Calculated properties

We ran HSE06-D3(BJ)//r²SCAN+rVV10 with a CCSD(T) cluster correction on the reaction O-AlMeCl* + H2O → O-AlMe(OH)* + HCl (co-reactant's ligand exchange; following O-H* + AlMe2Cl → O-AlMeCl* + CH4; the grafted Al is bonded to one O and one OH of the surface) on α-cristobalite SiO2(101) with 4.9 single silanols per nm² (1.63 nm² cell) (remark: not checked against measurements) and found that its overall reaction energy ΔE (isolated reactants → isolated products) is 0.14 eV, its net energy change for adsorption plus surface reaction, starting from separated reactants and excluding product desorption is -0.14 eV and its energy of desorption of the volatile reaction product is 0.28 eV.